Simulation summary

formula  space group  theory  result  experimental value
NaTl₃ intermetallic  P6₃/mmc  r²SCAN  density 9.37 g/cm³; energy above competing phases -12 meV/atom; cohesive energy 1.93 eV/atom; states at Fermi level 0.48 per eV per atom  -
half-Heusler LiBeN  -  r²SCAN  density 2.44 g/cm³; energy above competing phases 168 meV/atom; cohesive energy 4.22 eV/atom  -
GdPtSn intermetallic  P6̄2m  GGA-PBE  density 11.62 g/cm³; cohesive energy 5.21 eV/atom; states at Fermi level 0.35 per eV per atom  -
FeOsO₄ (iron osmium oxide)  P312  r²SCAN+U  density 8.34 g/cm³; states at Fermi level 0.10 per eV per atom  -
ScCrSi (scandium chromium silicide)  Pnma  GGA-PBE  density 4.45 g/cm³; cohesive energy 4.78 eV/atom; states at Fermi level 0.61 per eV per atom  -
RuGe4P4  P1  r²SCAN  density 5.24 g/cm³; energy above competing phases 34 meV/atom; cohesive energy 4.19 eV/atom  -
HgCr2O4  Fd-3m  r²SCAN+U+rVV10  density 7.51 g/cm³; energy above competing phases 11 meV/atom  density = 7540 kg/m³, or 7.54 g/cm³ (cubic F)
LiVMoO6  Immm  GGA-PBE  density 1.57 g/cm³; energy above competing phases 8 meV/atom; cohesive energy 5.75 eV/atom  -